WC gives the (010) surface of CoNiB2 (Amm2) (8.8 Å film) (remark: doubtful: it includes the strain energy of another functional's geometry) a surface energy σ of 3.06 J/m2.

GGA-PBEsol gives the (110) facet of cubic InGa intermetallic (Pm-3m, cubic) (film 10.0 angstroms in thickness) a surface energy σ of 0.43 J/m2.